Computed values

ordered GeSe₀.₂₅Te₀.₇₅ (space group Pm) (under uniaxial strain of -0.8% in the [100] direction) was studied in evGW0@r2SCAN, where its calculated minimum direct energy gap equals 0.410 eV.